At the DFT-HSE06 level, LaMnSiN [P4/nmm] (-3.6% [001] uniaxial strain) shows a D(E) averaged from about 0.2 eV below to about 0.2 eV above EF of 0.234 states/eV per atom, a DOS spin polarization near EF of 25.75 % and a largest single-site spin moment (m_max) of 3.057 Bohr magnetons.
At the rMS-RPBEl level, VB₂ (vanadium diboride) [R3̄m] shows a D(E) averaged from about 0.2 eV below to about 0.2 eV above EF of 0.194 states/eV per atom.
According to DFT-r2SCAN, BaIn [P1̄] has a D(E) averaged from about 0.2 eV below to about 0.2 eV above EF of 0.692 states/eV per atom, a modulus of rigidity (Hill average) of 10.94 GPa, an E_VRH of 28.47 GPa, a Voigt-Reuss-Hill Poisson ratio ν_VRH of 0.301, a polycrystalline longitudinal sound velocity of 2.660 km s⁻¹ and a transverse wave speed cT in a polycrystalline solid of 1.419 km s⁻¹.
According to DFT-r2SCAN, PtGe3Ni2Si3 [Amm2] (at 8 GPa) (remark: doubtful) has a D(E) averaged from about 0.2 eV below to about 0.2 eV above EF of 0.361 states/eV per atom.
At the DFT (LDA) level, AlPt [P4/mmm] shows a D(E) averaged from about 0.2 eV below to about 0.2 eV above EF of 0.326 states/eV per atom and a Fermi velocity averaged over the Fermi surface of 10.28 10⁵ m/s.
At the GAM level, Fe8Sn [I4/mmm] shows a D(E) averaged from about 0.2 eV below to about 0.2 eV above EF of 0.905 states/eV per atom, a DOS spin polarization near EF of -62.19 % and a largest single-site spin moment (m_max) of 2.662 Bohr magnetons.
According to SCAN, Pt₄S [P4̄2₁c] has a D(E) averaged from about 0.2 eV below to about 0.2 eV above EF of 0.434 states/eV per atom.
At the DFT-r2SCAN level, BaRh₃Cu₂ [P6/mmm] shows a D(E) averaged from about 0.2 eV below to about 0.2 eV above EF of 1.082 states/eV per atom, a modulus of rigidity (Hill average) of 52.04 GPa, an E_VRH of 137.8 GPa, an elastic tensor component C11 of 185.8 GPa, an elastic tensor component C12 of 98.82 GPa and an elastic tensor component C13 of 98.40 GPa.
According to DFT-HSE06, WPtS3Se [P3m1] has a D(E) averaged from about 0.2 eV below to about 0.2 eV above EF of 0.121 states/eV per atom.
At the DFT-r2SCAN level, La₄RuAu₃ [Pmm2] shows a D(E) averaged from about 0.2 eV below to about 0.2 eV above EF of 0.708 states/eV per atom.
According to DFT-PBEsol, Ni₃CuInBi [P3m1] has a D(E) averaged from about 0.2 eV below to about 0.2 eV above EF of 0.479 states/eV per atom.
At the optB86b-vdW+U+SOC level, Gd₂CuO₄ (gadolinium cuprate) [I4/mmm] shows a D(E) averaged from about 0.2 eV below to about 0.2 eV above EF of 0.100 states/eV per atom, a largest single-site spin moment (m_max) of 6.798 Bohr magnetons and a largest orbital moment magnitude on any atom of 0.009 Bohr magnetons.
At the SCAN level, ZrRuSi [P6̄2m] (+3.6% shear, axes [11̄00] and [0001]) shows a D(E) averaged from about 0.2 eV below to about 0.2 eV above EF of 0.420 states/eV per atom, an energy difference ΔE with respect to the unstrained lattice of 8.286 meV per atom and a τ of 4.706 GPa.
According to SG4, Ga₂Al₂N₃P [R3m] ((0001) biaxial strain, ε = -0.5%) has a D(E) averaged from about 0.2 eV below to about 0.2 eV above EF of 0.106 states/eV per atom.
At the r2SCAN+D3(BJ) level, 6R-tantalum diselenide (at 4.5 GPa) shows a D(E) averaged from about 0.2 eV below to about 0.2 eV above EF of 0.537 states/eV per atom.
At the vdW-DF2 level, Co₄PtCu [P6̄] shows a D(E) averaged from about 0.2 eV below to about 0.2 eV above EF of 0.948 states/eV per atom, a DOS spin polarization near EF of -69.18 %, a largest single-site spin moment (m_max) of 1.637 Bohr magnetons, an E_MCA (positive: easy axis, negative: easy plane) of -0.026 meV per atom, a magnetocrystalline anisotropy constant K (K > 0 for an easy axis) of -0.364 MJ/m³ and an orbital moment m_orb of the most strongly magnetic element of 0.067 Bohr magnetons.
At the DFT-r2SCAN level, BaIn4GeSi2 [P4/mmm] (on the lattice of BaMg4GeSi2) shows a D(E) averaged from about 0.2 eV below to about 0.2 eV above EF of 0.476 states/eV per atom, an elastic tensor component C11 of 81.27 GPa, an elastic tensor component C12 of 74.69 GPa, an elastic tensor component C13 of 92.38 GPa, an elastic tensor component C33 of 71.55 GPa and an elastic tensor component C44 of -43.29 GPa.
According to DFT (LDA), Ir₃NiCu₂ [P4mm] (with the lattice vectors of Co₃NiCu₂) has a D(E) averaged from about 0.2 eV below to about 0.2 eV above EF of 0.760 states/eV per atom.
According to DFT-r2SCAN, Sc4CSb2 [I4/mmm] has a D(E) averaged from about 0.2 eV below to about 0.2 eV above EF of 0.880 states/eV per atom, a modulus of rigidity (Hill average) of 48.17 GPa, an E_VRH of 121.2 GPa, an elastic tensor component C11 of 178.3 GPa, an elastic tensor component C12 of 27.13 GPa and an elastic tensor component C13 of 39.11 GPa.
At the DFT-PBEsol level, BaCd₃O₄ [Cmmm] shows a D(E) averaged from about 0.2 eV below to about 0.2 eV above EF of 0.161 states/eV per atom.
According to DFT-r2SCAN, W5Co [Cmmm] (-2.25% uniaxial strain along [100]) has a D(E) averaged from about 0.2 eV below to about 0.2 eV above EF of 0.513 states/eV per atom, a DOS spin polarization near EF of 6.50 % and a largest single-site spin moment (m_max) of 1.759 Bohr magnetons.
According to DFT (LDA), SrCoMgGa₂ [P4/mmm] has a D(E) averaged from about 0.2 eV below to about 0.2 eV above EF of 0.712 states/eV per atom.
According to DFT-HSE06, C54 titanium disilicide (+0.75% shear, axes [100] and [001]) has a D(E) averaged from about 0.2 eV below to about 0.2 eV above EF of 0.267 states/eV per atom.
According to DFT (LDA), CrV₂MoN₄ [P3̄m1] has a D(E) averaged from about 0.2 eV below to about 0.2 eV above EF of 0.396 states/eV per atom.
According to WC, In₂Al₂NAs₃ [Amm2] (+6.75% shear, axes [100] and [001]) (remark: doubtful: the average over energy may be far from the value at the Fermi level itself, and can even change the other way) has a D(E) averaged from about 0.2 eV below to about 0.2 eV above EF of 0.140 states/eV per atom.
At the HISS level, Ni₄Au₃In₃ [P2/m] shows a D(E) averaged from about 0.2 eV below to about 0.2 eV above EF of 0.330 states/eV per atom.
At the DFT-PBEsol level, D019 Ti₃In (-1% [11̄00] uniaxial strain) shows a D(E) averaged from about 0.2 eV below to about 0.2 eV above EF of 0.994 states/eV per atom, an energy difference ΔE with respect to the unstrained lattice of 0.968 meV per atom and an axial stress under uniaxial loading (tensile positive) of -1.318 GPa.
At the MS0 level, CuMo8 [I4/mmm] shows a D(E) averaged from about 0.2 eV below to about 0.2 eV above EF of 0.733 states/eV per atom.
At the TPSS level, HfTa₃V₄ [P4/mmm] (with the lattice vectors of HfTa₃Mo₄) shows a D(E) averaged from about 0.2 eV below to about 0.2 eV above EF of 1.880 states/eV per atom.
At the DFT-HSE06 level, LaRhZn [P-62m] shows a D(E) averaged from about 0.2 eV below to about 0.2 eV above EF of 0.376 states/eV per atom.
At the DFT-r2SCAN level, Cd2SnS2Te [P-3m1] shows a D(E) averaged from about 0.2 eV below to about 0.2 eV above EF of 0.098 states/eV per atom.
According to DFT-r2SCAN, In₄NPBi₂ [P3m1] (remark: doubtful: this method may have relaxed the cell to another structure than the given one) has a D(E) averaged from about 0.2 eV below to about 0.2 eV above EF of 0.256 states/eV per atom.